Computed values

r2SCAN-D4//ωB97X-D3(BJ) run on the gas-phase dissociative ionization e⁻ + InCl(OMe) → In(OMe) + Cl⁺ + 2 e⁻ (remark: not checked against measurements) finished: thermochemical threshold energy at 0 K = 15.26 eV
CCSD(T)//ωB97X-D3(BJ) run on the gas-phase dissociative electron attachment e⁻ + SMe → H2CS + H⁻, parent molecule: methanethiyl radical (remark: not checked against measurements) finished: thermochemical threshold energy at 0 K = 1.45 eV